Computed values

Crystal  System  Functional  Remark  Solution energy (taking up hexagonal La2O3 and giving off monoclinic HfO2) [eV per La]  Change on doping in the vacuum-level step (face near the dopants minus far face) [eV]
freestanding (1̄11)-oriented monoclinic HfO₂ (P21/c) thin film with a thickness of 6 cation layers  bare, doped with 2 La for Hf and 1 O vacancy per 44 Å² cell, dopants in the second cation layer  PBEsol on r2SCAN+rVV10 geometries  not checked against measurements  0.757  -0.76